Relaxed structures from a DFT study of N on Ge's site at the 90° Shockley partial in Ge (Fd-3m)

They can include metastable forms and reference structures, such as a clean host or a free molecule. Learned potentials proposed many of the starting structures, and made any amorphous part.

The defect in the dipole's cell (Ge575N, charge +1), relaxed in r2SCAN:
576
Lattice="19.6782 -19.7375 0.0104 21.9969 19.7375 -0.0297 0 0 16.0607" pbc="T T T"
Ge 20.498 -16.855 0.028
Ge 22.784 -16.02 0.021
Ge 15.724 -13.571 0.02
Ge 22.69 -13.558 0.011
Ge 18.043 -12.742 0.017
Ge 24.972 -12.691 0.004
Ge 11.008 -10.307 0.018
Ge 18.014 -10.271 0.011
Ge 24.946 -10.245 -0.003
Ge 20.336 -9.452 0.004
Ge 20.372 -6.984 0.003
Ge 8.614 -6.151 0.013
Ge 15.729 -6.16 0.001
Ge 22.696 -6.162 -0.006
Ge 8.529 -3.673 0.004
Ge 15.836 -3.689 0.001
Ge 22.812 -3.696 -0.005
Ge 36.272 -3.742 0.042
Ge 3.827 -2.883 0.031
Ge 18.208 -2.876 -0.004
Ge 31.849 -2.685 0.04
N 31.899 -0.771 0.047
Ge 18.534 -0.422 0.006
Ge 35.521 2.824 0.021
Ge 7.675 2.918 -0.001
Ge 21.166 2.872 -0.004
Ge 14.363 3.023 0.014
Ge 30.63 3.57 0.041
Ge 23.515 3.695 -0.008
Ge 37.824 3.699 0.006
Ge 16.664 3.772 -0.001
Ge 30.658 6.072 0.008
Ge 16.722 6.213 0.003
Ge 23.62 6.16 -0.005
Ge 33.001 6.925 -0.003
Ge 19.029 7.011 -0.004
Ge 25.962 6.962 -0.004
Ge 25.989 9.435 -0.002
Ge 19.046 9.464 0.005
Ge 28.324 10.244 0.011
Ge 14.446 10.288 0.015
Ge 21.352 10.282 -0.004
Ge 14.403 12.73 0.047
Ge 21.311 12.744 0.001
Ge 28.294 12.726 0.001
Ge 16.693 13.549 0.014
Ge 23.62 13.559 -0.003
Ge 23.516 16.023 0.002
Ge 18.864 16.847 0.018
Ge 3.487 -0.417 0.095
Ge 38.197 -0.434 0.054
Ge 1.119 0.412 0.054
Ge 7.951 0.448 0.08
Ge 35.825 0.361 0.102
Ge 13.93 0.644 0.274
Ge 11.608 0.65 1.307
Ge 31.733 0.058 1.843
Ge 11.046 3.003 1.841
Ge 12.197 -6.088 1.946
Ge 12.234 -3.582 1.878
Ge 29.128 -0.514 1.886
Ge 24.378 0.396 1.921
Ge 8.718 7.077 1.934
Ge 17.035 -16.849 2.041
Ge 19.335 -16.018 2.036
Ge 19.226 -13.556 2.023
Ge 26.124 -13.521 1.997
Ge 14.513 -12.785 2.026
Ge 21.531 -12.734 2.016
Ge 14.505 -10.292 2.014
Ge 21.497 -10.272 2.009
Ge 28.376 -10.235 1.973
Ge 16.84 -9.459 2.02
Ge 30.69 -9.469 1.989
Ge 9.841 -9.447 2.028
Ge 23.802 -9.439 2.006
Ge 16.876 -6.979 2.021
Ge 23.834 -6.985 2.002
Ge 30.671 -7.046 1.985
Ge 9.845 -6.936 2.016
Ge 19.219 -6.166 2.012
Ge 26.144 -6.169 1.988
Ge 32.919 -6.135 2.034
Ge 5.032 -3.695 2.044
Ge 19.333 -3.695 2.016
Ge 26.248 -3.719 1.988
Ge 21.683 -2.872 1.998
Ge 28.562 -2.919 1.997
Ge 35.149 -2.874 2.047
Ge 7.355 -2.831 2.049
Ge 14.679 -2.816 1.986
Ge 21.996 -0.416 1.983
Ge 17.497 0.426 2.034
Ge 39.345 0.421 2.024
Ge 31.849 2.617 1.979
Ge 4.263 2.888 2.022
Ge 17.724 2.887 2.011
Ge 24.681 2.853 1.984
Ge 27.079 3.623 1.977
Ge 34.218 3.559 2.005
Ge 20.048 3.705 2.003
Ge 6.511 3.77 1.983
Ge 13.275 3.903 1.994
Ge 27.142 6.108 1.988
Ge 34.177 6.066 2.004
Ge 20.151 6.167 2.004
Ge 13.299 6.31 2.006
Ge 29.506 6.893 2.033
Ge 22.473 6.99 2
Ge 15.606 7.053 2.007
Ge 29.516 9.404 2.016
Ge 15.6 9.487 2.016
Ge 22.504 9.456 2.006
Ge 17.899 10.293 2.009
Ge 24.827 10.272 2.003
Ge 17.852 12.741 2.015
Ge 24.797 12.742 2.007
Ge 20.146 13.561 2.009
Ge 27.119 13.571 2.008
Ge 20.036 16.017 2.012
Ge 22.324 16.847 2.007
Ge 21.998 19.311 2.019
Ge 32.869 -3.668 2.083
Ge 34.508 -0.479 2.054
Ge 15.182 -0.384 2.085
Ge 4.664 0.432 2.1
Ge 7.08 -0.359 2.204
Ge 11.741 -0.357 3.61
Ge 27.842 0.321 3.841
Ge 11.13 -2.767 3.912
Ge 25.474 -0.432 3.925
Ge 9.89 3.857 3.863
Ge 9.873 6.283 3.918
Ge 20.505 -16.85 4.044
Ge 22.789 -16.014 4.039
Ge 15.732 -13.57 4.032
Ge 22.685 -13.558 4.025
Ge 18.05 -12.743 4.03
Ge 24.976 -12.728 4.015
Ge 11.006 -10.316 4.031
Ge 18.022 -10.274 4.023
Ge 24.937 -10.28 4.01
Ge 20.342 -9.454 4.017
Ge 27.231 -9.46 3.99
Ge 13.333 -9.435 4.013
Ge 20.38 -6.988 4.014
Ge 27.236 -7.032 3.999
Ge 13.349 -6.929 3.989
Ge 29.544 -6.291 4
Ge 22.7 -6.16 4.006
Ge 8.684 -6.063 4.034
Ge 15.711 -6.132 4.026
Ge 29.576 -3.889 3.999
Ge 22.817 -3.698 4.001
Ge 36.29 -3.732 4.037
Ge 15.79 -3.648 4.033
Ge 8.67 -3.54 4.029
Ge 3.8 -2.892 4.042
Ge 18.184 -2.86 4.023
Ge 25.143 -2.88 3.984
Ge 3.466 -0.425 4.05
Ge 38.211 -0.423 4.007
Ge 1.135 0.42 4.035
Ge 20.888 0.415 4.019
Ge 35.833 0.385 3.957
Ge 28.222 2.76 3.995
Ge 35.504 2.844 4.017
Ge 14.297 2.912 3.978
Ge 21.178 2.874 4.007
Ge 7.623 3.019 4.017
Ge 16.608 3.719 4.011
Ge 23.529 3.691 3.988
Ge 37.818 3.702 4.012
Ge 30.682 5.97 4.032
Ge 16.698 6.177 4.012
Ge 23.633 6.162 4
Ge 33.002 6.909 4.014
Ge 19.01 6.988 4.008
Ge 25.98 6.966 3.991
Ge 12.161 7.084 4.007
Ge 19.035 9.445 4.01
Ge 26.009 9.449 4.003
Ge 12.148 9.507 4.008
Ge 14.447 10.31 4.009
Ge 21.342 10.27 4.012
Ge 28.348 10.279 4.01
Ge 21.302 12.733 4.015
Ge 14.406 12.751 4.016
Ge 28.341 12.78 4.009
Ge 16.7 13.559 4.019
Ge 23.609 13.55 4.012
Ge 23.497 16.012 4.013
Ge 18.88 16.855 4.016
Ge 18.512 -0.405 4.081
Ge 14.037 0.448 4.063
Ge 30.692 3.41 4.054
Ge 31.787 -2.945 4.178
Ge 8.044 0.628 4.306
Ge 31.335 -0.55 4.581
Ge 10.357 0.638 5.346
Ge 29.036 -0.624 5.736
Ge 10.924 2.982 5.871
Ge 19.221 -13.563 6.042
Ge 26.12 -13.509 6.038
Ge 14.55 -12.742 6.038
Ge 21.526 -12.741 6.035
Ge 14.524 -10.264 6.019
Ge 21.49 -10.279 6.029
Ge 28.383 -10.254 5.994
Ge 9.839 -9.456 6.038
Ge 23.794 -9.453 6.016
Ge 30.684 -9.452 6.027
Ge 16.856 -9.446 6.028
Ge 16.89 -6.975 6.022
Ge 23.82 -7.001 6.016
Ge 30.679 -7.03 6.03
Ge 9.843 -6.948 6.038
Ge 19.231 -6.163 6.018
Ge 26.125 -6.192 6.003
Ge 12.19 -6.096 6.012
Ge 26.204 -3.752 6
Ge 5.015 -3.717 6.038
Ge 19.349 -3.698 6.017
Ge 12.219 -3.591 5.987
Ge 28.507 -2.99 5.979
Ge 21.698 -2.869 6.005
Ge 7.318 -2.826 6.026
Ge 22.032 -0.417 6.004
Ge 34.933 -0.429 6.044
Ge 24.387 0.409 5.953
Ge 39.368 0.417 6.009
Ge 4.266 2.899 6.037
Ge 17.71 2.883 6.023
Ge 24.67 2.866 5.997
Ge 13.235 3.748 5.994
Ge 20.044 3.699 6.009
Ge 27.051 3.656 5.978
Ge 34.313 3.662 6.045
Ge 6.521 3.79 6.047
Ge 27.131 6.129 6.001
Ge 34.229 6.136 6.024
Ge 13.267 6.196 5.999
Ge 20.148 6.164 6.015
Ge 29.495 6.902 6.009
Ge 8.732 7.049 5.954
Ge 15.568 7.015 6.011
Ge 22.475 6.98 6.008
Ge 22.503 9.446 6.016
Ge 29.512 9.408 6.01
Ge 15.58 9.465 6.016
Ge 17.89 10.262 6.014
Ge 24.827 10.257 6.012
Ge 17.852 12.71 6.012
Ge 24.791 12.728 6.016
Ge 20.142 13.558 6.02
Ge 27.112 13.55 6.016
Ge 20.041 16.018 6.023
Ge 22.332 16.849 6.023
Ge 22.042 19.321 6.022
Ge 17.017 -16.856 6.057
Ge 19.322 -16.027 6.053
Ge 32.976 -6.24 6.073
Ge 32.947 -3.822 6.113
Ge 35.172 -2.901 6.05
Ge 14.632 -2.814 6.065
Ge 6.798 -0.386 6.137
Ge 4.492 0.428 6.085
Ge 17.326 0.434 6.088
Ge 32.009 2.747 6.129
Ge 14.9 -0.345 6.201
Ge 32.631 0.341 6.438
Ge 10.225 -0.392 7.627
Ge 27.961 0.334 7.803
Ge 10.85 -2.806 7.92
Ge 25.539 -0.428 7.933
Ge 9.891 3.84 7.912
Ge 22.69 -13.558 8.044
Ge 24.971 -12.694 8.037
Ge 18.017 -10.268 8.042
Ge 24.944 -10.248 8.029
Ge 13.342 -9.457 8.028
Ge 20.338 -9.449 8.035
Ge 27.246 -9.43 8
Ge 13.376 -6.969 8.003
Ge 20.372 -6.983 8.033
Ge 27.267 -6.988 8.012
Ge 8.613 -6.153 8.043
Ge 15.729 -6.159 8.031
Ge 22.696 -6.16 8.023
Ge 29.573 -6.186 8.03
Ge 36.314 -3.79 8.027
Ge 8.526 -3.674 8.035
Ge 15.836 -3.687 8.03
Ge 22.812 -3.694 8.021
Ge 29.609 -3.741 8.03
Ge 18.208 -2.874 8.022
Ge 25.144 -2.873 8.002
Ge 18.541 -0.419 8.026
Ge 38.338 -0.431 8.043
Ge 20.884 0.417 7.992
Ge 36.037 0.38 8.033
Ge 28.219 2.8 7.97
Ge 7.672 2.916 8.03
Ge 21.17 2.874 8.018
Ge 14.362 3.024 8.042
Ge 30.63 3.574 8.042
Ge 23.521 3.692 8.005
Ge 37.823 3.706 8.047
Ge 16.662 3.781 8.025
Ge 30.656 6.071 8.031
Ge 16.717 6.224 8.026
Ge 23.623 6.158 8.019
Ge 9.864 6.263 7.963
Ge 32.999 6.929 8.025
Ge 12.164 7.04 8.003
Ge 19.028 7.013 8.023
Ge 25.969 6.957 8.013
Ge 25.99 9.43 8.023
Ge 12.156 9.461 8.006
Ge 19.043 9.464 8.028
Ge 28.33 10.227 8.029
Ge 14.457 10.261 8.041
Ge 21.351 10.28 8.024
Ge 21.309 12.741 8.029
Ge 28.295 12.715 8.026
Ge 16.716 13.513 8.023
Ge 23.619 13.557 8.026
Ge 23.516 16.021 8.031
Ge 18.891 16.836 8.036
Ge 20.5 -16.854 8.063
Ge 22.785 -16.02 8.055
Ge 15.73 -13.564 8.053
Ge 18.048 -12.738 8.051
Ge 11.007 -10.304 8.051
Ge 3.826 -2.885 8.062
Ge 3.489 -0.418 8.134
Ge 1.127 0.413 8.1
Ge 7.944 0.445 8.113
Ge 35.521 2.819 8.06
Ge 14.427 12.69 8.068
Ge 31.916 -2.975 8.156
Ge 13.931 0.645 8.303
Ge 32.494 -0.645 8.715
Ge 11.609 0.648 9.336
Ge 34.768 -0.636 9.844
Ge 12.235 -3.581 9.908
Ge 24.346 0.404 9.941
Ge 11.046 3.002 9.872
Ge 26.121 -13.528 10.029
Ge 21.529 -12.735 10.049
Ge 14.497 -10.302 10.045
Ge 21.496 -10.273 10.041
Ge 28.372 -10.249 10.005
Ge 30.687 -9.494 10.021
Ge 23.799 -9.44 10.037
Ge 30.675 -7.076 10.022
Ge 23.829 -6.984 10.032
Ge 9.844 -6.935 10.047
Ge 19.214 -6.169 10.041
Ge 26.138 -6.167 10.018
Ge 12.197 -6.088 9.977
Ge 19.327 -3.698 10.043
Ge 26.234 -3.712 10.017
Ge 21.675 -2.872 10.023
Ge 28.546 -2.911 10.045
Ge 14.68 -2.815 10.015
Ge 21.976 -0.415 10.006
Ge 28.791 -0.446 9.952
Ge 17.727 2.892 10.037
Ge 24.668 2.858 10.01
Ge 34.165 3.524 10.047
Ge 27.061 3.638 10
Ge 20.052 3.707 10.03
Ge 6.509 3.765 10.016
Ge 13.276 3.901 10.024
Ge 34.154 6.045 10.031
Ge 27.136 6.118 10.018
Ge 20.151 6.17 10.033
Ge 13.3 6.306 10.036
Ge 15.608 7.049 10.042
Ge 22.475 6.988 10.027
Ge 8.715 7.066 9.965
Ge 29.513 9.403 10.046
Ge 22.502 9.454 10.035
Ge 17.903 10.284 10.04
Ge 24.827 10.267 10.031
Ge 17.858 12.729 10.046
Ge 24.794 12.739 10.038
Ge 20.149 13.556 10.042
Ge 27.118 13.564 10.035
Ge 20.044 16.01 10.042
Ge 22.327 16.844 10.04
Ge 17.033 -16.857 10.076
Ge 19.332 -16.021 10.071
Ge 19.225 -13.56 10.056
Ge 14.497 -12.8 10.057
Ge 16.834 -9.466 10.051
Ge 9.839 -9.447 10.06
Ge 16.871 -6.984 10.051
Ge 32.965 -6.288 10.112
Ge 32.947 -3.873 10.149
Ge 5.029 -3.699 10.075
Ge 35.212 -3.025 10.058
Ge 7.352 -2.833 10.081
Ge 15.189 -0.382 10.112
Ge 4.657 0.428 10.142
Ge 17.506 0.429 10.059
Ge 39.347 0.414 10.081
Ge 31.704 2.762 10.128
Ge 4.262 2.884 10.055
Ge 29.501 6.893 10.064
Ge 15.604 9.481 10.056
Ge 22 19.308 10.07
Ge 7.074 -0.361 10.239
Ge 31.079 0.362 10.387
Ge 11.747 -0.357 11.64
Ge 11.132 -2.767 11.942
Ge 27.658 0.376 11.938
Ge 9.891 3.853 11.893
Ge 24.972 -12.733 12.046
Ge 24.931 -10.286 12.04
Ge 20.333 -9.463 12.047
Ge 27.225 -9.469 12.019
Ge 13.329 -9.438 12.044
Ge 20.369 -6.997 12.044
Ge 27.223 -7.041 12.025
Ge 13.348 -6.931 12.019
Ge 29.532 -6.312 12.022
Ge 22.688 -6.167 12.035
Ge 29.555 -3.91 12.03
Ge 22.795 -3.706 12.029
Ge 25.113 -2.884 12.014
Ge 25.348 -0.426 11.993
Ge 38.128 -0.439 12.03
Ge 35.699 0.339 11.97
Ge 28.163 2.801 12.049
Ge 35.465 2.812 12.038
Ge 14.3 2.912 12.009
Ge 21.176 2.874 12.038
Ge 7.624 3.015 12.049
Ge 16.612 3.718 12.043
Ge 23.527 3.691 12.024
Ge 37.791 3.675 12.04
Ge 16.7 6.176 12.048
Ge 23.631 6.162 12.033
Ge 9.872 6.278 11.95
Ge 32.991 6.907 12.049
Ge 19.012 6.99 12.042
Ge 25.977 6.967 12.027
Ge 12.162 7.074 12.04
Ge 19.033 9.448 12.05
Ge 26.007 9.45 12.035
Ge 12.15 9.493 12.042
Ge 21.341 10.27 12.045
Ge 28.345 10.282 12.042
Ge 28.34 12.781 12.039
Ge 23.607 13.549 12.046
Ge 18.891 16.85 12.05
Ge 20.504 -16.855 12.078
Ge 22.787 -16.018 12.071
Ge 15.713 -13.593 12.061
Ge 22.682 -13.563 12.057
Ge 18.035 -12.758 12.06
Ge 11.003 -10.317 12.063
Ge 18.012 -10.288 12.053
Ge 8.683 -6.062 12.065
Ge 15.709 -6.133 12.056
Ge 36.325 -3.774 12.088
Ge 15.79 -3.649 12.063
Ge 8.67 -3.539 12.059
Ge 31.784 -3.007 12.14
Ge 3.796 -2.895 12.076
Ge 18.184 -2.86 12.053
Ge 3.453 -0.429 12.095
Ge 18.512 -0.404 12.112
Ge 1.115 0.414 12.09
Ge 14.043 0.448 12.092
Ge 20.888 0.415 12.056
Ge 30.648 6.037 12.114
Ge 14.457 10.271 12.073
Ge 14.426 12.7 12.111
Ge 21.299 12.732 12.052
Ge 16.71 13.525 12.065
Ge 23.492 16.01 12.05
Ge 30.613 3.517 12.192
Ge 8.049 0.626 12.338
Ge 31.209 -0.663 12.641
Ge 10.362 0.637 13.375
Ge 28.913 -0.649 13.74
Ge 10.926 2.981 13.902
Ge 14.512 -10.285 14.049
Ge 28.382 -10.254 14.023
Ge 23.787 -9.461 14.046
Ge 23.808 -7.01 14.045
Ge 19.225 -6.17 14.05
Ge 26.11 -6.204 14.029
Ge 12.191 -6.094 14.042
Ge 26.165 -3.767 14.026
Ge 19.343 -3.704 14.049
Ge 12.222 -3.59 14.017
Ge 28.461 -3.023 13.999
Ge 21.69 -2.874 14.043
Ge 24.349 0.413 14.041
Ge 24.652 2.869 14.045
Ge 13.236 3.746 14.026
Ge 20.045 3.697 14.044
Ge 27.027 3.665 14.048
Ge 27.12 6.139 14.049
Ge 13.268 6.193 14.034
Ge 20.149 6.164 14.049
Ge 8.732 7.05 13.984
Ge 22.475 6.979 14.042
Ge 22.503 9.446 14.049
Ge 24.827 10.258 14.046
Ge 24.791 12.728 14.048
Ge 27.112 13.551 14.048
Ge 17.004 -16.868 14.082
Ge 19.311 -16.038 14.079
Ge 19.212 -13.573 14.071
Ge 26.121 -13.51 14.068
Ge 14.526 -12.772 14.067
Ge 21.519 -12.749 14.064
Ge 21.484 -10.287 14.058
Ge 9.838 -9.451 14.071
Ge 16.846 -9.46 14.057
Ge 30.684 -9.456 14.055
Ge 16.883 -6.985 14.053
Ge 30.671 -7.035 14.055
Ge 9.844 -6.945 14.068
Ge 32.948 -6.199 14.12
Ge 32.916 -3.756 14.145
Ge 5.016 -3.717 14.07
Ge 35.172 -2.925 14.078
Ge 7.319 -2.826 14.057
Ge 14.634 -2.814 14.096
Ge 34.826 -0.482 14.113
Ge 22.006 -0.42 14.06
Ge 4.499 0.428 14.114
Ge 17.329 0.432 14.122
Ge 39.261 0.396 14.062
Ge 4.269 2.898 14.067
Ge 17.712 2.88 14.055
Ge 34.267 3.601 14.079
Ge 6.522 3.79 14.077
Ge 34.199 6.093 14.052
Ge 29.473 6.946 14.077
Ge 15.573 7.003 14.056
Ge 15.586 9.449 14.075
Ge 29.502 9.436 14.058
Ge 17.888 10.267 14.06
Ge 17.848 12.718 14.074
Ge 20.138 13.562 14.06
Ge 20.032 16.024 14.069
Ge 22.323 16.849 14.062
Ge 21.978 19.315 14.066
Ge 6.803 -0.387 14.168
Ge 14.902 -0.345 14.232
Ge 31.951 2.656 14.216
Ge 32.47 0.149 14.541
Ge 10.229 -0.392 15.656
Ge 28.034 0.294 15.893
Ge 9.892 3.843 15.942
Ge 27.249 -9.421 16.027
Ge 13.376 -6.97 16.033
Ge 27.268 -6.978 16.037
Ge 29.577 -6.169 16.046
Ge 29.613 -3.722 16.031
Ge 25.145 -2.876 16.042
Ge 10.853 -2.805 15.95
Ge 25.577 -0.435 15.984
Ge 20.872 0.416 16.044
Ge 28.23 2.774 16.012
Ge 9.865 6.267 15.994
Ge 12.164 7.045 16.035
Ge 12.153 9.468 16.039
Ge 13.342 -9.459 16.058
